Calculated properties

## SnIn5Sb3Te [P1], -2.4% uniaxial deformation along [010]
PBEsol results
volume per atom: 34.8 Å3/atom

## PtSn2S3Se3 [Cm], biaxially strained by -1% in the (001) plane
r2SCAN+rVV10 results
frequency of the lowest Γ-point optical mode (negative values denote imaginary frequencies): 53.90 cm^-1